First-principles data

compound  symmetry  theory  energy relative to the P63mc (form 1) structure [meV/atom]
rock-salt CSi  Fm-3m  PET-OMAD-S (machine-learned potential)  658.1